{"compound": "HfCu2P2", "space_group": "P-3m1", "method": "r²SCAN", "elastic constant (C11) [GPa]": 254, "elastic constant (C12) [GPa]": 88.6, "elastic constant (C13) [GPa]": 84.7, "elastic constant (C33) [GPa]": 238, "elastic constant (C44) [GPa]": 59.6, "elastic constant (C14) [GPa]": 16.6}
{"compound": "CoBr2·4H2O", "space_group": "P21/c", "method": "r2SCAN+U+rVV10", "magnetic moment [μB/atom]": 0.20}
{"compound": "C22H32N2O11", "space_group": "P1", "method": "r2SCAN+rVV10", "hole mass (at 3° from a) [m_e]": 11, "hole mass (at 6° from c) [m_e]": 32, "hole mass (at 3° from the normal to the ac plane) [m_e]": 47}
{"compound": "MgMn3Cl8", "space_group": "R-3m", "method": "HSE", "calculated band gap [eV]": 4.84}